At the optB88-vdW level, a (100) slab of CoPd (Pmmn, no. 59) (6.6 Å slab) shows a net magnetization of 1.10 μ_B/atom.
At the MACE-MPA-0 (machine-learned potential) level, carbon incorporated on the nitrogen sublattice (C_N) in InGaNAs (R3m, no. 160) (substituted fraction x = 1/7) shows a substitution energy of 1.62 eV.